Simulation summary

Q: What does r²SCAN+rVV10 give for the reaction O-Sn(NMe2)2(OH)* + H2O → O-Sn(NMe2)(OH)2* + HNMe2 (co-reactant's ligand exchange; following O-H* + Sn(NMe2)4 → O-Sn(NMe2)3* + HNMe2 and then O-Sn(NMe2)3* + H2O → O-Sn(NMe2)2(OH)* + HNMe2; the grafted Sn is bonded to one O of the surface) on α-cristobalite SiO2(101) surface with 4.9 single silanol groups/nm² (cell area 1.63 nm²) (remark: this method missed its lab check on barriers)?
A: The activation barrier (from the adsorbed state) is 0.26 eV, the transition-state energy (relative to the separated reactants) is -0.56 eV, the reverse barrier (from the adsorbed products) is 0.91 eV and the overall barrier (largest rise from any state to a later one, desorption included) is 1.28 eV.